We ran DFT-PBE on Ga2AlAsSb2 (space group P3m1) (remark: doubtful: it includes the strain energy of another functional's geometry) and found that its enthalpy of formation is -0.2 eV per atom.